Simulation summary

crystal & space group & system & expt. & method & calculated energy gap [eV] \\
\hline
CoTe & P63/mmc & - & - & DFT-HSE06 & 0.00 \\
NiAs-type TiSb & P6$_{3}$/mmc & uniaxially strained by +3% along [0001] & - & DFT (LDA) & 0.00 \\
PbZn5S6 & P3m1 & on the lattice of CdZn5S6 & - & PBE+D3 & 0.82 \\
SbGaAl2N4 & Pm & - & - & DFT-PBEsol & 0.00 \\
WAl$_{5}$ & P6$_{3}$22 & - & - & PW91 & 0.00 \\
RhCu$_{3}$ & Cmmm & - & - & DFT-r2SCAN & 0.00 \\
Hf$_{2}$S$_{3}$Se & Cm & cell parameters taken from Mo$_{2}$S$_{3}$Se & - & rev-vdW-DF2 & 0.00 \\
ScInAl$_{2}$N$_{4}$ & I$\bar{4}$ & +2% biaxial strain parallel to (001), zero out-of-plane strain & - & LAK & 2.98 \\
LiSi$_{2}$C$_{4}$ & Amm2 & - & - & DFT-PBE & 0.00 \\
TiO$_{2}$(B) & C2/m & uniaxially strained by +1.2% along [001] & unstrained TiO2 (bronze, TiO2(B), C2/m): band gap = 3.15 eV & DFT-PBE & 2.70 \\
TaSiC$_{2}$ & R3m & uniaxially strained by -0.8% along [1$\bar{1}$00] & - & rVV10 & 0.00 \\
CoRhAl$_{2}$ & P4/mmm & cell parameters taken from CoNiAl$_{2}$ & - & DFT (LDA) & 0.00 \\
Ca3In2As4 & Pnnm & -3% biaxial strain in the (010) plane & - & HSEsol & 0.93 \\
ZrNF & P4/nmm & - & - & DFT-HSE06 & 3.36 \\
delafossite CuInO$_{2}$ & R$\bar{3}$m & - & - & PBEsol+U & 0.68 \\
hexagonal BN & - & [11$\bar{2}$0]–[1$\bar{1}$00] shear strain: +2.25% & unstrained BN (hexagonal, P63/mmc): band gap = 6.4 eV (approximate) & HSE06@PBE & 4.79 \\